Calculated properties

monoclinic HfO2, Nb_Hf-S_O complex, charge 0, spin 1/2, on the O site with 3 Hf at a mean 2.08 Å, about C1 symmetry, nucleus: Hf with 7 O at 2.04 to 2.23 Å, 3.49 Å from the atom with the most spin; PBEsol on HSE06 geometries (remark: hardly checked against measurements for such a metal; the isotropic part lacks core polarization); ¹⁷⁷Hf Fermi contact hyperfine interaction 12.4 MHz; dipolar ¹⁷⁷Hf hyperfine coupling constant T (A∥ = a_iso + 2T) 0.39 MHz